{"formula": "tetragonal ZrH₂(101)/hexagonal BaNiO₃(101̄0)", "xc": "r²SCAN+rVV10", "remark": "this method failed a lab check: work of separation", "work of separation (WoS) [J m⁻²]": 2.97}
{"formula": "Ta3Co on amorphous HfO2", "xc": "r2SCAN", "remark": "a learned potential made the glass; this method failed a lab check: effective work function on HfO₂", "effective metal work function [eV]": 3.77}
{"formula": "Fm-3m Pt(111) on P63/mcm Y5Ge3(0001)", "xc": "r²SCAN+rVV10", "work of separation (WoS) [J m⁻²]": 4.59, "shortest distance across the interface [Å]": 2.48, "contact potential difference Φ(film) − Φ(substrate) [eV]": 3.39}
{"formula": "hexagonal Mg(101̄1)/ferroelectric orthorhombic ZrO₂(110), coincidence cell 3", "xc": "r²SCAN+rVV10", "shortest distance across the interface [Å]": 1.96, "interface dipole Δ [eV]": 1.17}